DFT results

| crystal | space group | functional | result |
|---|---|---|---|
| SnCdP₂S₆ | P3̄1c | DFT (r2SCAN) | formation energy -0.44 eV per atom |
| GdCsO₂ | R3m | DFT (r2SCAN) | magnetic moment 0.00 μB per atom |
| ThAu3 | Pmmn | DFT (r2SCAN) | volume 21.7 Å³ per atom |
| Rh₂ZnSe₄ | Fd3̄m | DFT (r2SCAN) | volume 20.4 Å³ per atom |